## Ni3CdO4 (space group Pm-3m, No. 221), +1% [111] uniaxial strain
DFT-PBE results
density of states within about 0.2 eV of the Fermi level: 0.221 states/eV per atom